## monoclinic TlLuMg3S5 in P2/m, No. 10
r2SCAN+rVV10, harmonic results
lowest Γ-point optical phonon frequency (r2SCAN, negative if imaginary): 25 cm^-1
highest optical phonon frequency at the Gamma point calculated with r2SCAN without LO/TO splitting: 377 cm^-1
lowest r2SCAN phonon frequency at zone-boundary points q = G/2 (negative if imaginary): 22 cm^-1
wavenumber of the largest imaginary mode at the r²SCAN level (written as negative, 0 if absent): 0 cm^-1
highest phonon frequency calculated with r2SCAN: 387 cm^-1
first moment of the normalized r2SCAN phonon density of states: 194 cm^-1

## NH4SF3 in P1
r2SCAN+rVV10 results
formation energy per atom: -1.03 eV/atom